First-principles data

| Formula | Symmetry | Functional | Average volume per atom [Å³/atom] |
|---|---|---|---|
| WZr₂ | #65 | LDA | 18.9 |
| InLi₂Pb | #225 | SevenNet-l3i5 (machine-learned potential) | 21.2 |